1. SiMeCl3 adsorbed on bare cubic TaN(100), distorted, coverage 0.65 per nm², intact: r²SCAN+rVV10 (remark: the thin slab distorts; the surface is metastable, as it has a lower form; at best metastable, as a reacted form is lower in r2SCAN+rVV10) shortest adsorbate–surface Cl–Ta distance 2.56 angstrom, shortest adsorbate–surface Si–N distance 1.74 angstrom, largest change in Si-Cl bond length on adsorption 0.325 angstrom, largest change in Si-C bond length on adsorption 0.021 angstrom, largest change in C-H bond length on adsorption 0.003 angstrom